Computed values

Bi2SSeTe, two-dimensional structure, +0.75% biaxial strain in its plane by HSE03 (remark: doubtful) => electron affinity 4.6 eV
ordered W0.5Mo0.5S2, two-dimensional structure, +1% uniaxial strain in its plane, at right angles to a shortest lattice vector by MS2 => electron affinity 4.4 eV
BiSbTe3, two-dimensional structure, +0.8% biaxial strain in its plane by PBEsol+D3(BJ) => electron affinity 4.2 eV
WSeTe, two-dimensional structure by DFT (PBEsol) => electron affinity 3.6 eV
Mo2S3Se, sheet by PBE0@PBE (remark: doubtful) => electron affinity 3.6 eV
ordered Sn0.5Ge0.5S, two-dimensional structure, +0.75% uniaxial strain in its plane, at right angles to a shortest lattice vector by DFT (PBE) => electron affinity 3.9 eV
PtPI, two-dimensional structure by DFT (PBE) (remark: doubtful) => electron affinity 3.9 eV
Sn3ZnO4 (tin zinc oxide), two-dimensional structure, +1.5% biaxial strain in its plane by DFT (PBEsol) (remark: doubtful) => electron affinity 2.8 eV
ScBiSe2Te, two-dimensional structure by WC (remark: doubtful) => electron affinity 4.7 eV
GeMoTe3, two-dimensional structure by r2SCAN meta-GGA (remark: doubtful) => electron affinity 5.0 eV
BN, sheet, +0.8% biaxial strain in its plane by HSE06 hybrid DFT => electron affinity 1.0 eV
H2CdO2, two-dimensional structure, +1% biaxial strain in its plane by r2SCAN meta-GGA => electron affinity 1.8 eV